DFT results

r2SCAN+rVV10 predicts that monoclinic ZrO2, space group P21/c, doped with strontium (3.12% of cation sites) and containing 1.56% compensating oxygen vacancies (cell and ions relaxed to zero stress, single Zr31SrO63 SQS cell) has a lattice parameter β of the monoclinic cell of 99.0 deg and a crystal volume per cation-sublattice site of 35.28 Å3.

hybrid DFT (HSE06) gives Sr on In's site in zinc-blende InP (F-43m) (remark: a charge may not be stable; not checked against measurements) a zero-phonon transition energy for electron capture by the q = 0 defect of 1.19 eV, a lattice relaxation energy for electron capture by the 0 charge state of 0.37 eV, an avg. phonon energy (e⁻ capture at q = 0) of 19 meV, a lower limit on the Huang–Rhys factor for electron capture by a center of charge 0 of 19.7, a classical nonradiative multiphonon (NMP) barrier for electron capture in charge state 0 of 0.46 eV and a luminescence peak if a centre of charge 0 captures an electron radiatively of 0.82 eV.

ωB97M-V//ωB97X-D3(BJ) gives the gas-phase electron-impact dissociative ionization HSCH2CH2SH + e⁻ → H⁺ + HSCH2CH2S + 2e⁻ (parent molecule: 1,2-ethanedithiol) (remark: not checked against measurements) a thermochemical threshold E_th(0 K) of 17.14 eV.

r2SCAN+rVV10 predicts that m-HfO2 (P21/c) (+2% biaxial strain relative to the polar phase's (111) plane, lowest-energy orientation for this phase) (remark: not checked against measurements) has a total energy difference with respect to the Pca2_1 ferroelectric film of -14.7 meV per formula unit.

HSE06 ΔSCF on r2SCAN+rVV10 geometries gives a surface O atom (bonded to Si, and to Hf of the adsorbate; 0.3 Å below the adsorbate-free surface's top heavy atom) beside the adsorbed product of the step O-Hf(NEt2)3* → O-Hf(NHEt)(NEt2)2* + CH2=CH2 (earlier: Hf(NEt2)4 binds at O-H and loses NEt2 as HNEt2) on (101) face of alpha-cristobalite SiO2 carrying 4.9 hydroxyls per square nanometre as single silanols (at a coverage of 0.61/nm²) (remark: its lab check passed, but had no case like this; the product may have lower forms) an E_B(O 1s) (adsorbate-free surface E_vac = 0, calibrated to one experimental line) of 536.31 eV and an O 1s relative binding energy (substrate line set to zero) of -1.64 eV.

r2SCAN-D4//ωB97X-D3(BJ) predicts that gaseous ReS2 (name: rhenium disulfide) (remark: the doublet is spin-contaminated, so the true gap may differ much) has an E_elec(S = 1/2) − E_elec(S = 3/2) of 0.33 eV.

DFT (r2SCAN) predicts that an O atom (bonded to 3 Ga; 3.70 Å from the defect) at an O vacancy (charge +2; the missing O was bonded to 3 Ga; nearest metals Ga at 2.0 Å, Ga at 2.1 Å, Ga at 2.7 Å, Ga at 3.0 Å and Ga at 3.0 Å) in a-Ga2O3 (remark: such values missed their lab check; a learned potential made the glass) has a ¹⁷O quadrupole coupling C_Q (eQV_zz/h) of 5.53 MHz and an electric field gradient asymmetry parameter of 0.14.

r2SCAN+rVV10//rev-vdW-DF2 gives CH2OH(ads) → HCHO(ads) + H(ads) on HfN(100) with mixed Hf/N termination (remark: the same calculation in rev-vdW-DF2 missed its lab check; the program warned about an electronic state) an activation barrier relative to the adsorbed reactant of 0.59 eV.

DFT-PBEsol gives interstitial N at the 1/2⟨110⟩ 60° dislocation in Al (Fm-3m) (Burgers vector 1/2⟨110⟩, line along ⟨110⟩, glide plane (111), one defect per 8.5 Å of line) a bulk value of the shortest N bond length of 1.86 Å and a net charge on the nitrogen atom from Löwdin population analysis, in the bulk of -0.94 e.

r2SCAN+rVV10//rev-vdW-DF2 gives SiICH3(ads) → SiCH3(ads) + I(ads) on Si-terminated PtSi(011) (axes b < a < c) (remark: not checked against measurements) a ΔE_rxn (species adsorbed separately) of -0.40 eV.

hybrid DFT (HSE06) gives B2 ScIr (Pm-3m) (r2SCAN structure) a G/A (ballistic) across (001) of 0.170 ×10¹⁵ S/m², a G/A (ballistic) across (110) of 0.181 ×10¹⁵ S/m² and a G/A (ballistic) across (111) of 0.178 ×10¹⁵ S/m².

r2SCAN+rVV10 predicts that the reaction Si-CH3 + HBr → Si-Br + CH4 of one molecule with one Si-CH3 bond in OSG network (SiCOH) of composition Si27C18O45H54 with 1.5 silicon atoms per CH3 group (before reaction, with the molecule adjacent to one 1.83 Å bond selected for low transition-state energy, the Si under attack bound to 3 O and 1 C, the leaving C to 3 H and 1 Si at 110°, 110° and 113° from the bond) (remark: the glass is a bond-switching model) has a distance of the departing carbon atom from the attacked silicon atom of 1.83 Å, a Si–Br distance (attacked atom to the molecule's Br) of 3.82 Å, a distance between the Br of the molecule and the transferred H of 1.44 Å and a C···H distance (leaving atom to transferred atom) of 3.15 Å.

PBE0-D3(BJ) gives the gas-phase reaction [HfBr4]2 → 2 HfBr4 (remark: not checked against measurements) a heat of dissociation at 298 K of 28.0 kJ/mol and a reaction entropy at a temperature of 298 K and a pressure of 1 bar of 152 J/(mol K).

harmonic transition-state theory on rev-vdW-DF2 predicts that the loss of one F atom from adsorbed SiH2F2 to the Ir(211) surface, leaving SiH2F* and F* (remark: this method missed its lab check on barriers; it probably has a faster way to split) has a lg(k_fwd/s⁻¹) at 200 °C of 5.0, a lg(k_fwd/s⁻¹) at 300 °C of 6.1, a lg(k_fwd/s⁻¹) at 400 °C of 7.0 and a log10 of the fraction of gas-phase collisions with the surface that lead to reaction at 300 °C of -6.4.

HSE06 on r2SCAN geometries predicts that an O atom (neighbours Ga at 1.89 Å (which has 4 O), In at 2.16 Å (5 O), In at 2.31 Å (6 O), In at 2.35 Å (6 O); 2.71 Å from the defect) at an O vacancy (charge +1; the missing O was bonded to 1 In and 2 Ga; nearest metals Ga at 2.0 Å, In at 2.1 Å, Ga at 2.6 Å, Ga at 2.9 Å and In at 3.6 Å) in amorphous In-Ga oxide (In:Ga = 2:1) (remark: not checked against measurements; a learned potential made the glass; the structure isn't a minimum in HSE06; it may ionize in a larger cell; this form is never the stable one in HSE06) has a ¹⁷O a_iso of -55.7 MHz, a ¹⁷O HFC tensor principal value of least magnitude of -50.1 MHz, an intermediate-magnitude principal value of the ¹⁷O hyperfine tensor of -50.2 MHz and a principal ¹⁷O hyperfine coupling constant of largest magnitude of -66.7 MHz.

transition-state theory on rev-vdW-DF2//r2SCAN+rVV10 predicts that the reaction Mg(C5H5)2(g) + H* → MgC5H5* + C5H6(g) (exchange with a surface group; the molecule's C atom bonds to the surface group's H atom, and the rest of the molecule stays on the surface) at a surface N atom on H/Al0.25Ga0.75N(000-1) (fractional H surface coverage 0.75, slab supercell with 1.04 nm² surface area per side) (remark: not checked against measurements; crowded by its periodic images; one random arrangement of the alloy) has a log10 of the rate constant in s⁻¹ from an intermediate at 700 °C of 6.1, a log10 of the rate constant in s⁻¹ from an intermediate at 900 °C of 7.2 and a log10 of the rate constant in s⁻¹ from an intermediate at 1100 °C of 8.0.

r2SCAN-D4//ωB97X-D3(BJ) gives gaseous Si(NEt2) (name: (diethylamido)silicon) (remark: not checked against measurements) a vertical ionization energy of 6.47 eV and an adiabatic ionisation potential (AIP) of 6.19 eV.

DFT (r2SCAN) gives an O atom (bonded to 1 In and 2 Ga at 1.82 to 2.09 Å) in amorphous InGaZnO4 (cooled at 3 K/ps) (defect-free, quenched sample 4) (remark: such values missed their lab check; a learned potential made the glass) a ¹⁷O quadrupole coupling C_Q (eQV_zz/h) of 5.75 MHz and an electric field gradient asymmetry parameter of 0.42.

optB88-vdW//rev-vdW-DF2 gives Ti(HBr)(NH) on N/Ti-terminated TiN(100) (remark: the same calculation in rev-vdW-DF2 missed its lab check) a reaction energy to form it from solid titanium and gaseous HBr, NH3 and H2 of -0.23 eV.

r2SCAN+rVV10//rev-vdW-DF2 predicts that the reaction Ta(CH3)3Cl2* + AlCl3* → Ta(CH3)3Cl* + AlCl4* on Al-terminated Al3Ta(110) (remark: this method puts whole depositions too far uphill; an adsorbed state has a lower form, perhaps behind a barrier) has a ΔE_rxn (species adsorbed separately) of -1.67 eV.

DFT-PBEsol gives monoclinic Hf0.5Zr0.5O2, space group P21/c, doped with antimony (18.8% of cation sites) and containing 4.69% compensating oxygen vacancies (cell and ions relaxed to zero stress, single Hf13Zr13Sb6O61 SQS cell) (remark: not checked against measurements) an energy relative to the polar orthorhombic Pca2_1 phase of -7.7 meV per formula unit.

DD-r2SCAN predicts that a nearest-neighbor O_{N}–O_{N} pair in wurtzite aluminium nitride (P63mc) (energetically preferred configuration in each charge state) (remark: not checked against measurements) has an E(0/2-) - E_VBM of 6.09 eV, a shift per unit pressure of the (0/-2) defect level measured from the valence band edge, E_T − E_V of 16 meV/GPa and a pressure coefficient of the energy separation from the (0/-2) level up to the CBM of 28 meV/GPa.

binary-encounter-Bethe (BEB) theory on Hartree-Fock orbitals with an ωB97M-V threshold predicts that gaseous SiH3(StBu) (name: (tert-butanethiolato)silane) (remark: not checked against measurements) has a 70 eV total electron ionisation (EI) cross-section of 18.2 Å², a 100 eV total electron ionisation (EI) cross-section of 17.4 Å², a 200 eV total electron ionisation (EI) cross-section of 13.5 Å², a 500 eV total electron ionisation (EI) cross-section of 7.71 Å² and a 1000 eV total electron ionisation (EI) cross-section of 4.62 Å².

CCSD(T)//ωB97X-D3(BJ) gives the gas-phase dissociative electron attachment e⁻ + GeCl2(OMe) → GeCl2 + OCH3⁻ (remark: not checked against measurements) a thermochemical threshold E_th(0 K) of 0.21 eV.